α-quartz SiO2 [P3221], Re on Si's site, net spin 4 μB at charge -1 and 3 μB at charge -2, in a metastable form at charge -1
functional: HISS
remark: the carrier changes its orbital on the way; one vibration describes it poorly; from an extrapolated curve; such barriers missed their lab check, and real ones can be far lower
classical barrier for electron capture at charge state -1 (configuration-coordinate diagram): 0.49 eV